Calculated properties

a-InZnO (In:Zn = 1:3), O atom (bonded to 4 Zn at 1.93 to 2.07 Å) (the lower in coupling of 2 such), melt-quench model no. 5, without defects / HSE06 on r2SCAN geometries (remark: such values missed their lab check; a learned potential made the glass) / quadrupole coupling C_Q of ¹⁷O: -1.84 MHz
amorphous phase of In-Ga-Zn-O with 2:3:1 cation stoichiometry, O atom (bonded to 1 In, 2 Ga and 1 Zn; 3.00 Å from the defect) at interstitial H (charge -1; as a hydroxyl; nearest metals Zn at 2.2 Å, In at 2.4 Å, In at 2.6 Å, In at 2.8 Å and Ga at 3.3 Å) / LAK on r2SCAN geometries (remark: such values missed their lab check; a learned potential made the glass; metals trap two of the electrons, and in HSE06 such forms are almost never as stable as charge +1) / quadrupole coupling C_Q of ¹⁷O: 6.16 MHz
amorphous phase of In-Ga-Zn-O with 1:2:1 cation stoichiometry, O atom (bonded to 1 In and 3 Zn; 3.89 Å from the defect) at interstitial H (charge +1; as a hydroxyl; nearest metals Ga at 2.3 Å, In at 2.6 Å, Ga at 2.8 Å, Ga at 2.8 Å and Ga at 2.9 Å) / LAK on r2SCAN geometries (remark: such values missed their lab check; a learned potential made the glass) / quadrupole coupling C_Q of ¹⁷O: -2.37 MHz
amorphous phase of In-Ga-Zn-O with 3:1:1 cation stoichiometry, O atom (bonded to 3 In and 1 Ga; 3.29 Å from the defect) at an O vacancy with one H 2.2 Å away (charge -1; as H on metal; the missing O was bonded to 4 In; the metals nearest to the vacant site are In at 1.8 Å, In at 2.0 Å, In at 2.4 Å, In at 2.6 Å and In at 3.7 Å) / LAK on r2SCAN geometries (remark: such values missed their lab check; a learned potential made the glass; it may ionize in a larger cell; metals trap two of the electrons, and in HSE06 such forms are almost never as stable as charge +1; the sign means little, as η is near 1) / quadrupole coupling C_Q of ¹⁷O: 2.18 MHz
a-InZnO (In:Zn = 1:1), O atom (bonded to 3 In and 1 Zn; 3.03 Å from the defect) at an O vacancy (charge +2; the missing O was bonded to 2 In and 2 Zn; nearest metals Zn at 2.1 Å, In at 2.3 Å, Zn at 2.5 Å, In at 3.0 Å and In at 3.6 Å) / HSE06 on r2SCAN geometries (remark: such values missed their lab check; a learned potential made the glass; includes a lasting rearrangement of the glass) / quadrupole coupling C_Q of ¹⁷O: 2.16 MHz
a-InGaO (In:Ga = 2:1), O atom (bonded to 4 In; 2.85 Å from the defect) at an O vacancy (charge 0; the missing O was bonded to 2 In and 1 Ga; nearest metals In at 1.6 Å, Ga at 1.7 Å, In at 2.6 Å, In at 3.3 Å and In at 3.6 Å) / HSE06 on r2SCAN geometries (remark: such values missed their lab check; a learned potential made the glass) / quadrupole coupling C_Q of ¹⁷O: 2.98 MHz
a-GaZnO (Ga:Zn = 5:1), O atom (bonded to 2 Ga and 1 Zn; 2.97 Å from the defect) at interstitial H (charge -1; as H on metal; nearest metals Ga at 1.6 Å, Zn at 2.2 Å, Zn at 2.8 Å, Ga at 2.9 Å and Ga at 3.0 Å) / HSE06 on r2SCAN geometries (remark: such values missed their lab check; a learned potential made the glass; usually not the lowest form at this charge) / quadrupole coupling C_Q of ¹⁷O: 5.78 MHz
amorphous phase of In-Ga-Zn-O with 3:2:1 cation stoichiometry, O atom (bonded to 3 In and 1 Zn; to 3 In without the defect; 2.27 Å from the defect) at interstitial H (charge -1; as a hydroxyl; nearest metals Zn at 2.4 Å, Zn at 2.6 Å, Ga at 2.7 Å, In at 2.7 Å and In at 3.0 Å) / HSE06 on r2SCAN geometries (remark: such values missed their lab check; a learned potential made the glass; metals trap two of the electrons, and in HSE06 such forms are almost never as stable as charge +1; includes a lasting rearrangement of the glass; the sign means little, as η is near 1) / quadrupole coupling C_Q of ¹⁷O: 2.12 MHz
amorphous Ga-Zn oxide (Ga:Zn = 1:1), O atom (neighbours Zn at 1.94 Å (which has 4 O), Zn at 2.03 Å (4 O), Zn at 2.03 Å (4 O), Zn at 2.06 Å (3 O); 2.98 Å from the defect) at interstitial H (charge -1; as H on metal; nearest metals Zn at 1.7 Å, Zn at 1.8 Å, Zn at 2.3 Å, Zn at 2.4 Å and Zn at 2.7 Å) / LAK on r2SCAN geometries (remark: such values missed their lab check; a learned potential made the glass; usually not the lowest form at this charge; includes a lasting rearrangement of the glass) / quadrupole coupling C_Q of ¹⁷O: -2.54 MHz / field-gradient asymmetry η: 0.59
a-InGaO (In:Ga = 1:2), O atom (bonded to 3 Ga; 1.62 Å from the defect) at an O vacancy holding two H (charge +2; as one H on metal and a hydroxyl; the missing O was bonded to 2 In and 1 Ga; nearest metals Ga at 1.9 Å, In at 2.3 Å, In at 2.4 Å, In at 3.4 Å and Ga at 3.5 Å) / r2SCAN (remark: such values missed their lab check; a learned potential made the glass; includes a lasting rearrangement of the glass) / quadrupole coupling C_Q of ¹⁷O: 3.52 MHz / field-gradient asymmetry η: 0.74
amorphous phase of In-Ga-Zn-O with 1:4:1 cation stoichiometry, O atom (bonded to 1 In and 2 Ga; 3.15 Å from the defect) at an O vacancy holding one H (charge -1; as H on metal; the missing O was bonded to 2 Ga; nearest metals Ga at 1.9 Å, Ga at 2.3 Å, Zn at 2.6 Å, Ga at 2.9 Å and Zn at 3.0 Å) / LAK on r2SCAN geometries (remark: such values missed their lab check; a learned potential made the glass; metals trap two of the electrons, and in HSE06 such forms are almost never as stable as charge +1) / quadrupole coupling C_Q of ¹⁷O: 4.84 MHz
amorphous phase of In-Ga-Zn-O with 2:1:3 cation stoichiometry, O atom (bonded to 3 In and 2 Zn; to 3 In and 1 Zn without the defect; 2.75 Å from the defect) at an O vacancy (charge 0; the missing O was bonded to 2 In and 2 Zn; nearest metals Zn at 1.4 Å, In at 1.8 Å, Zn at 1.9 Å, In at 2.5 Å and In at 3.5 Å) / r2SCAN (remark: such values missed their lab check; a learned potential made the glass) / quadrupole coupling C_Q of ¹⁷O: 2.19 MHz / field-gradient asymmetry η: 0.32
amorphous-phase Ga2O3, O atom (bonded to 3 Ga; 3.76 Å from the defect) (the higher in coupling of 2 such) at interstitial H (charge +1; as a hydroxyl; nearest metals Ga at 2.4 Å, Ga at 2.4 Å, Ga at 2.6 Å, Ga at 2.7 Å and Ga at 3.4 Å) / r2SCAN (remark: such values missed their lab check; a learned potential made the glass) / quadrupole coupling C_Q of ¹⁷O: 6.20 MHz / field-gradient asymmetry η: 0.73
amorphous phase of In-Ga-Zn-O with 5:1:6 cation stoichiometry, O atom (bonded to 2 In and 2 Zn; 3.48 Å from the defect) at an O vacancy holding one H (charge -1; as H on metal; the missing O was bonded to 2 In and 2 Zn; nearest metals Zn at 1.8 Å, In at 1.9 Å, In at 1.9 Å, Zn at 2.5 Å and Zn at 3.1 Å) / HSE06 on r2SCAN geometries (remark: such values missed their lab check; a learned potential made the glass; the structure isn't a minimum in HSE06; metals trap two of the electrons, and in HSE06 such forms are almost never as stable as charge +1) / quadrupole coupling C_Q of ¹⁷O: 3.09 MHz
a-InGaO (In:Ga = 1:5), O atom (bonded to 1 In and 2 Ga; 3.65 Å from the defect) at an O vacancy holding one H (charge -1; as H on metal; the missing O was bonded to 4 Ga; nearest metals Ga at 1.4 Å, Ga at 1.8 Å, Ga at 2.3 Å, Ga at 2.5 Å and Ga at 3.3 Å) / r2SCAN (remark: such values missed their lab check; a learned potential made the glass; it may ionize in a larger cell; metals trap two of the electrons, and in HSE06 such forms are almost never as stable as charge +1) / quadrupole coupling C_Q of ¹⁷O: 4.86 MHz / field-gradient asymmetry η: 0.86
amorphous phase of In-Ga-Zn-O with 10:1:1 cation stoichiometry, O atom (bonded to 2 In and 1 Ga; 2.77 Å from the defect) at an O vacancy holding two H (charge +2; as one H on metal and a hydroxyl; the missing O was bonded to 2 In and 1 Ga; nearest metals Ga at 1.8 Å, In at 2.0 Å, In at 2.3 Å, In at 3.2 Å and In at 3.5 Å) / LAK on r2SCAN geometries (remark: such values missed their lab check; a learned potential made the glass) / quadrupole coupling C_Q of ¹⁷O: 4.42 MHz
amorphous phase of In-Ga-Zn-O with 1:3:6 cation stoichiometry, O atom (bonded to 1 In and 2 Zn; to 1 In, 1 Ga and 2 Zn without the defect; 3.18 Å from the defect) at interstitial H (charge -1; as H on metal; nearest metals Zn at 1.6 Å, Zn at 1.8 Å, Zn at 2.6 Å, Ga at 2.9 Å and Ga at 3.4 Å) / LAK on r2SCAN geometries (remark: such values missed their lab check; a learned potential made the glass; usually not the lowest form at this charge; includes a lasting rearrangement of the glass) / quadrupole coupling C_Q of ¹⁷O: -2.64 MHz
amorphous In-Zn oxide (In:Zn = 5:1), O atom (bonded to 4 In and 1 Zn; 3.46 Å from the defect) at an O vacancy (charge +2; the missing O was bonded to 2 In and 1 Zn; nearest metals Zn at 2.3 Å, In at 2.5 Å, In at 2.9 Å, Zn at 3.2 Å and In at 3.2 Å) / r2SCAN (remark: such values missed their lab check; a learned potential made the glass) / quadrupole coupling C_Q of ¹⁷O: -2.03 MHz / field-gradient asymmetry η: 0.61
amorphous In-Ga-Zn oxide (In:Ga:Zn = 1:1:4), O atom (bonded to 1 Ga and 3 Zn at 1.83 to 2.39 Å), defect-free, quenched sample 5 / HSE06 on r2SCAN geometries (remark: such values missed their lab check; a learned potential made the glass; the sign means little, as η is near 1) / quadrupole coupling C_Q of ¹⁷O: -3.73 MHz
amorphous In-Zn oxide (In:Zn = 1:2), O atom (bonded to 2 In and 2 Zn; to 2 In and 3 Zn without the defect; 3.41 Å from the defect) at an O vacancy holding two H (charge 0; as two H on metals; the missing O was bonded to 2 In and 2 Zn; nearest metals In at 2.1 Å, Zn at 2.2 Å, Zn at 2.4 Å, In at 2.8 Å and Zn at 3.0 Å) / r2SCAN (remark: such values missed their lab check; a learned potential made the glass; includes a lasting rearrangement of the glass) / quadrupole coupling C_Q of ¹⁷O: 1.71 MHz / field-gradient asymmetry η: 0.37
amorphous Ga-Zn oxide (Ga:Zn = 2:1), O atom (bonded to 2 Ga and 1 Zn; 3.47 Å from the defect) at an O vacancy (charge +2; the missing O was bonded to 2 Ga and 1 Zn; nearest metals Ga at 2.0 Å, Ga at 2.3 Å, Zn at 2.5 Å, Ga at 3.1 Å and Ga at 3.4 Å) / r2SCAN (remark: such values missed their lab check; a learned potential made the glass; includes a lasting rearrangement of the glass) / quadrupole coupling C_Q of ¹⁷O: -4.38 MHz / field-gradient asymmetry η: 0.83
amorphous In-Ga oxide (In:Ga = 1:1), O atom (bonded to 2 In and 2 Ga; 2.65 Å from the defect) at an O vacancy holding one H (charge -1; as H on metal; the missing O was bonded to 1 In and 2 Ga; nearest metals Ga at 2.0 Å, Ga at 2.2 Å, In at 2.3 Å, In at 2.8 Å and In at 3.5 Å) / HSE06 on r2SCAN geometries (remark: such values missed their lab check; a learned potential made the glass; metals trap two of the electrons, and in HSE06 such forms are almost never as stable as charge +1; includes a lasting rearrangement of the glass) / quadrupole coupling C_Q of ¹⁷O: 3.37 MHz
a-GaZnO (Ga:Zn = 1:5), O atom (bonded to 4 Zn at 1.93 to 2.15 Å) (the higher in coupling of 2 such), melt-quench model no. 5, without defects / r2SCAN (remark: such values missed their lab check; a learned potential made the glass) / quadrupole coupling C_Q of ¹⁷O: -2.89 MHz / field-gradient asymmetry η: 0.41
amorphous-phase InGaZnO4, O atom (bonded to 2 Ga and 1 Zn; 3.01 Å from the defect) at an O vacancy (charge +2; the missing O was bonded to 1 In, 1 Ga and 2 Zn; nearest metals Zn at 1.9 Å, Ga at 2.0 Å, Zn at 2.4 Å, In at 2.5 Å and Ga at 3.2 Å) / r2SCAN (remark: such values missed their lab check; a learned potential made the glass) / quadrupole coupling C_Q of ¹⁷O: 6.13 MHz / field-gradient asymmetry η: 0.46
a-GaZnO (Ga:Zn = 1:2), O atom (bonded to 2 Ga and 1 Zn; 2.82 Å from the defect) at an O vacancy with one H 2.8 Å away (charge -1; as H on metal; the missing O was bonded to 3 Ga; the metals nearest to the vacant site are Ga at 1.5 Å, Ga at 1.6 Å, Ga at 2.5 Å, Zn at 3.3 Å and Zn at 3.7 Å) / LAK on r2SCAN geometries (remark: such values missed their lab check; a learned potential made the glass; metals trap two of the electrons, and in HSE06 such forms are almost never as stable as charge +1) / quadrupole coupling C_Q of ¹⁷O: 4.93 MHz
amorphous In-Ga-Zn oxide (In:Ga:Zn = 4:1:1), O atom (bonded to 4 In; 2.64 Å from the defect) at an O vacancy holding two H (charge 0; as two H on metals; the missing O was bonded to 4 In; nearest metals In at 2.1 Å, In at 2.2 Å, In at 2.3 Å, In at 2.4 Å and Ga at 3.2 Å) / HSE06 on r2SCAN geometries (remark: such values missed their lab check; a learned potential made the glass) / quadrupole coupling C_Q of ¹⁷O: 2.37 MHz
amorphous phase of In-Ga-Zn-O with 2:1:1 cation stoichiometry, O atom (bonded to 2 In, 1 Ga and 1 Zn; 3.50 Å from the defect) at interstitial H (charge -1; as H on metal; nearest metals In at 1.8 Å, In at 2.1 Å, In at 2.8 Å, Ga at 3.1 Å and In at 3.2 Å) / LAK on r2SCAN geometries (remark: such values missed their lab check; a learned potential made the glass; usually not the lowest form at this charge) / quadrupole coupling C_Q of ¹⁷O: 1.60 MHz
amorphous phase of In-Ga-Zn-O with 1:3:2 cation stoichiometry, O atom (bonded to 2 Ga and 1 Zn; 3.56 Å from the defect) at an O vacancy holding one H (charge +1; as H on metal; the missing O was bonded to 3 Ga; nearest metals Ga at 1.8 Å, Ga at 1.8 Å, Ga at 3.3 Å, Ga at 3.4 Å and Ga at 3.4 Å) / HSE06 on r2SCAN geometries (remark: such values missed their lab check; a learned potential made the glass) / quadrupole coupling C_Q of ¹⁷O: 4.23 MHz
amorphous In2O3, O atom (bonded to 3 In; to 4 In without the defect; 3.16 Å from the defect) at interstitial H (charge +1; as a hydroxyl; nearest metals In at 2.6 Å, In at 2.7 Å, In at 2.7 Å, In at 2.9 Å and In at 2.9 Å) / LAK on r2SCAN geometries (remark: such values missed their lab check; a learned potential made the glass) / quadrupole coupling C_Q of ¹⁷O: 4.90 MHz
amorphous phase of In-Ga-Zn-O with 4:2:3 cation stoichiometry, O atom (bonded to 3 In and 1 Zn; 3.06 Å from the defect) at an O vacancy with one H 2.2 Å away (charge -1; as H on metal; the missing O was bonded to 2 In and 2 Ga; the metals nearest to the vacant site are In at 1.5 Å, Zn at 1.7 Å, In at 2.3 Å, Ga at 2.8 Å and Ga at 3.7 Å) / r2SCAN (remark: such values missed their lab check; a learned potential made the glass; metals trap two of the electrons, and in HSE06 such forms are almost never as stable as charge +1) / quadrupole coupling C_Q of ¹⁷O: 2.02 MHz / field-gradient asymmetry η: 0.49
a-InZnO (In:Zn = 1:5), O atom (bonded to 1 In and 3 Zn; 3.29 Å from the defect) at interstitial H (charge -1; as a hydroxyl; nearest metals Zn at 2.4 Å, Zn at 2.5 Å, Zn at 2.7 Å, Zn at 2.8 Å and Zn at 2.8 Å) / HSE06 on r2SCAN geometries (remark: such values missed their lab check; a learned potential made the glass; it may ionize in a larger cell; metals trap two of the electrons, and in HSE06 such forms are almost never as stable as charge +1) / quadrupole coupling C_Q of ¹⁷O: -2.12 MHz